formula & space group & system & method & remark & result \\
\hline
ordered Hf$_{0.5}$Zr$_{0.5}$O$_{2}$ & Pc, No. 7 & Al-vacancy pair (Al$_{Zr}$–V$_{O}$), polar orthorhombic phase, Hf and Zr in alternate (001) planes, charge 0, spin 1/2, on the O site with 2 Hf and 2 Zr at a mean 2.19 Å, about C1 symmetry, nucleus: Zr with 6 O at 2.04 to 2.24 Å, with the most spin & DD-PBE0 on HSE06 geometries & hardly checked against measurements for such a metal; much of the isotropic part may be the PAW potential's error; the isotropic part is numerically unsure by about 3 MHz; the orbital term is left out, and may be large; the isotropic part lacks core polarization & isotropic ⁹¹Zr hyperfine coupling a -80.6 MHz \\
zinc-blende ZnS & F-43m & Al on Zn's site next to Al on Zn's site, in its lowest form at each charge & HSE06 hybrid DFT & the pair may not be bound; not checked against measurements & transition level above the valence band top at a hydrostatic volume change of -1.5% (+2/0) 3.009 eV; transition level above the valence band top at a hydrostatic volume change of +1.5% (+2/0) 3.048 eV; transition level above the valence band top at -2% biaxial strain in the (001) plane in the most favourable orientation (+2/0) 2.925 eV; transition level above the valence band top at +2% biaxial strain in the (001) plane in the most favourable orientation (+2/0) 2.950 eV; transition level above the valence band top at -1% strain under uniaxial stress along [110] in the most favourable orientation (+2/0) 2.971 eV; transition level above the valence band top at +1% strain under uniaxial stress along [110] in the most favourable orientation (+2/0) 3.001 eV \\
monoclinic HfO$_{2}$ & P2$_{1}$/c, No. 14 & Sc-Ta pair (Sc$_{Hf}$–Ta$_{Hf}$), charge +1, spin 1/2, about C1 symmetry, nucleus: O with 3 Hf at 2.04 to 2.15 Å, 2.76 Å from the atom with the most spin & DD-PBE0 on HSE06 geometries & - & isotropic ¹⁷O hyperfine coupling a -8.28 MHz; axial ¹⁷O hyperfine coupling b (A∥ = a + 2b) -9.72 MHz; quadrupole coupling eQVzz/h of ¹⁷O -1.24 MHz; net spin on the atom (in its Voronoi cell) 0.056 electrons \\
In-Ga-Zn oxide (amorphous, 10:1:1 metal atomic ratio) & - & O atom (bonded to 3 In; 3.88 Å from the defect) at an O vacancy holding one H (charge -1; as H on metal; the missing O was bonded to 4 In; nearest metals In at 1.7 Å, In at 1.9 Å, In at 2.6 Å, In at 2.6 Å and In at 4.0 Å) & r2SCAN meta-GGA & not checked against measurements; a learned potential made the glass; it may ionize in a larger cell; metals trap two of the electrons, and in HSE06 such forms are almost never as stable as charge +1; without the cell's charged background, about 0.2 eV higher per unit of positive charge; with the core hole its sign may differ & initial-state O 1s binding-energy shift (relative to its element's mean in the defect-free film) -0.14 eV; initial-state O 1s binding-energy shift (relative to the same atom without the defect) -0.14 eV \\
monoclinic Ga$_{2}$O$_{3}$ & - & Au-on-Ga substitution (Au$_{Ga}$), charge-neutral, on the Ga(oct) sublattice & PBEsol (partly with r2SCAN force constants) + T-matrix & not checked against measurements & lowest resonant phonon-scattering frequency (sharp or broad, from the scattering phase shifts) 3.0 THz \\
Hf$_{0.25}$Zr$_{0.75}$O$_{2}$ in the tetragonal P42/nmc phase with 6.25% titanium substitution on the cation sublattice & - & zero external stress, random alloy modelled by one Zr$_{23}$Hf$_{7}$Ti$_{2}$O$_{64}$ SQS & r2SCAN+rVV10 & the cell is held, and may deform if free & mean Born effective charge of Ti 5.10 e; mean Born effective charge of Zr 5.43 e; mean Born effective charge of Hf 5.38 e; mean Born effective charge of O -2.70 e \\
ferroelectric Pca2_1 Hf$_{0.5}$Zr$_{0.5}$O$_{2}$(001) film sandwiched between Mo(110) electrodes under short-circuit conditions & - & 8 cation planes thick, ordered alloy, bcc Mo strained to fit the film, abrupt single-domain model, polarization counted from cubic fluorite, with Ta in place of all the outermost cations and 1/2 O added for each outermost cation at its top interface, polarized toward the top interface & PBEsol on r2SCAN+rVV10 geometries & the same calculation in HSE06 missed its lab check & electron barrier (interface that the polarization points toward) 1.14 eV \\
silicon dangling bond backed by two Si and one Ge near the interface of SiO$_{2}$ on Si$_{0.5}$Ge$_{0.5}$(001) biaxially strained to Si & - & 0.8 Å into the Si0.5Ge0.5 from interface 2, total charge 0, reaction: Si-H + NH3 → Si-NH2 + H2 & HSE06 hybrid DFT & one path at one site in one model; may include a change elsewhere in the stack; not checked against measurements & energy of the initial state relative to the neutral passivated site alone and NH3 in the gas 0.96 eV; energy of the transition state relative to the neutral passivated site alone and NH3 in the gas 1.85 eV; energy of the final state relative to the neutral passivated site alone and NH3 in the gas 0.95 eV \\